r2SCAN+rVV10 with HSE06 band edges gives a film of CaMg₂N₂(0001) on Y₂Si₂O₇(010) a barrier height for holes going from CaMg₂N₂ to Y₂Si₂O₇ of 2.90 eV and a barrier height for electrons going from Y₂Si₂O₇ to CaMg₂N₂ of -0.410 eV.

r2SCAN+rVV10 predicts that F-43m BeS(110) on I-42d CuAlTe2(110) has a W_sep of 0.145 J m⁻², a minimum atom–atom distance between film and substrate of 2.42 Å and an interface dipole potential step ΔV of -0.00303 eV.

r2SCAN+rVV10 gives the 2D heterostructure GaS/PbFI an interlayer binding energy per unit area of 10.9 meV/Å², an interlayer spacing of 3.64 Å and a potential step due to the interface dipole of 0.0250 eV.

r2SCAN+rVV10 gives a Cu₆Sn₅(001)/Ca₂ZnN₂(001) junction (remark: this method failed a lab check: work of separation) a W_sep of 1.21 J m⁻².

r2SCAN+rVV10 predicts that a Mg(0001)/MnBi(10-11) junction has a W_sep of 1.21 J m⁻², a minimum atom–atom distance between film and substrate of 2.75 Å and a Φ(Mg) − Φ(MnBi) of 0.341 eV.

r2SCAN predicts that the (01-13) face of Nb₄Ba₅O₁₅ in P-3m1 has a γ_surf of 0.8 J m⁻².

r2SCAN+rVV10 with HSE06 band edges gives I4mm BaSrTi2O6(100) [perovskite (110)] on Pnma Sb2S3(100) a barrier height for holes going from BaSrTi₂O₆ to Sb₂S₃ of -1.73 eV and a barrier height for electrons going from Sb₂S₃ to BaSrTi₂O₆ of -0.205 eV.

r2SCAN predicts that the (010) face of GaCo₂Fe₈ in C2/m has a γ_surf of 2.4 J m⁻².